DFT results

α-quartz SiO2(10-10) with 7.6 vicinal silanols per nm², 1.31 nm² cell
functional: HSE06//r2SCAN+rVV10
highest occupied level of the slab's upper half (relative to vacuum): -9.40 eV
lowest unoccupied level of the slab's upper half (relative to vacuum): -1.43 eV

fluorinated α-Al2O3 (0001) surface with 15.3 bridging F/nm², after uptake of 2.9 HF/nm², in-plane supercell area: 1.37 nm2
functional: r2SCAN+rVV10
remark: a rebuilt layer, which a real surface needn't reach
highest occupied level of the slab's upper half (relative to vacuum): -8.56 eV
lowest unoccupied level of the slab's upper half (relative to vacuum): -1.74 eV

InP (110) surface, bare before adsorption, with 8.2 × 10¹⁴ Br atoms/cm² adsorbed, in-plane supercell area: 1.47 nm2
functional: r2SCAN+rVV10
remark: a rebuilt layer, which a real surface needn't reach; this method missed its lab check on level shifts
highest occupied level of the slab's upper half (relative to vacuum): -6.78 eV
lowest unoccupied level of the slab's upper half (relative to vacuum): -5.48 eV

H-terminated 4H-SiC(0001) (one H per top Si) with 9.2 H per nm² replaced by Br, in-plane supercell area: 0.98 nm2
functional: r2SCAN+rVV10
remark: a rebuilt layer, which a real surface needn't reach; on the hexagonally stacked one of this polytype's two terraces; this method missed its lab check on level shifts
highest occupied level of the slab's upper half (relative to vacuum): -5.27 eV
lowest unoccupied level of the slab's upper half (relative to vacuum): -4.02 eV

β-Si3N4(0001) with 6.0 OH and 6.0 NH per nm², after adsorbing 4.0 HCl per nm², 1.50 nm² cell
functional: HSE06//r2SCAN+rVV10
remark: a rebuilt layer, which a real surface needn't reach; the starting surface has a lower form
highest occupied level of the slab's upper half (relative to vacuum): -7.41 eV
lowest unoccupied level of the slab's upper half (relative to vacuum): -1.40 eV

partially Br-substituted Ge(110):H (one H per top Ge atom, 2.2 H nm⁻² exchanged for Br), in-plane supercell area: 1.36 nm2
functional: r2SCAN+rVV10
remark: this method missed its lab check on level shifts
highest occupied level of the slab's upper half (relative to vacuum): -5.08 eV
lowest unoccupied level of the slab's upper half (relative to vacuum): -4.04 eV

GaN(10-10) whose top Ga and N atoms carry one OH and one H respectively, after F has displaced 4.1 OH per nm², in-plane supercell area: 0.99 nm2
functional: HSE06//r2SCAN+rVV10
highest occupied level of the slab's upper half (relative to vacuum): -8.14 eV
lowest unoccupied level of the slab's upper half (relative to vacuum): -4.31 eV

diamond(111), with one H on each top C atom, after adsorbing 1.1 O per nm², in-plane supercell area: 0.88 nm2
functional: HSE06//r2SCAN+rVV10
remark: r2SCAN+rVV10 missed its lab check on level shifts
highest occupied level of the slab's upper half (relative to vacuum): -4.38 eV
lowest unoccupied level of the slab's upper half (relative to vacuum): -0.59 eV

SrO-terminated tetragonal SrTiO3(001), hydroxylated and reconstructed, with bridging OH (two Sr each) and lattice OH, and Br in place of 3.3 OH per nm², in-plane supercell area: 1.21 nm2
functional: r2SCAN+rVV10
highest occupied level of the slab's upper half (relative to vacuum): -7.75 eV
lowest unoccupied level of the slab's upper half (relative to vacuum): -5.19 eV

reconstructed fluorinated h-La2O3(0001) with F, after substitution of 1.7 O nm⁻² by 2 F apiece, in-plane supercell area: 1.20 nm2
functional: r2SCAN+rVV10
highest occupied level of the slab's upper half (relative to vacuum): -6.60 eV
lowest unoccupied level of the slab's upper half (relative to vacuum): -1.41 eV

In0.5Ga0.5As (110) surface, bare before adsorption, with 2.7 × 10¹⁴ Cl atoms/cm² adsorbed, in-plane supercell area: 1.46 nm2
functional: HSE06//r2SCAN+rVV10
remark: a rebuilt layer, which a real surface needn't reach; r2SCAN+rVV10 missed its lab check on level shifts; the alloy is an ordered stand-in
highest occupied level of the slab's upper half (relative to vacuum): -6.28 eV
lowest unoccupied level of the slab's upper half (relative to vacuum): -4.74 eV

(111) surface of cubic bixbyite Y2O3, initially clean, following adsorption of 0.5 HBr nm⁻², in-plane supercell area: 1.94 nm2
functional: r2SCAN+rVV10
highest occupied level of the slab's upper half (relative to vacuum): -5.92 eV
lowest unoccupied level of the slab's upper half (relative to vacuum): -2.05 eV